Rh-Ga compound Rh3Ga5 (#2) by r2SCAN → density of states within about 0.4 eV of the Fermi level 0.265 states/eV per atom
A15 Nb3Ge (Pm-3n), As substituting for Nb, 1 in 24 by HSE06 → substitution energy -0.61 eV
Pd-Sn compound Pd2Sn3 (#194), (0001)-oriented surface, 6.5 Å film by WC → work function 3.96 eV
Au-Ag compound AuAg (#164), (0001)-oriented surface, 9.5 Å film by HSE06 → calculated band gap 0.00 eV
rock-salt ZrN (#225), neutral hydrogen in an interstitial position, 32-atom cell, N-rich by MACE-MPA-0 (machine-learned potential) → formation energy 0.87 eV
MnFe5 (P6/mmm) by HSE06 (remark: doubtful: the cell and its end members may not have kept one structure) → energy of mixing from Fe and Mn in the P6/mmm structure 1642 meV/atom
Ba2Mg5Ag5 (Pmmm) by r2SCAN → formation energy -0.19 eV per atom
Gd-Cu-In compound GdCu2In, film with its surfaces parallel to the (110) planes, about 9 Å thick by PBEsol+SOC → calculated band gap 0.00 eV